rVV10 run on C12H4I4Te2S4 (space group P-1) finished: B_0 = 15 GPa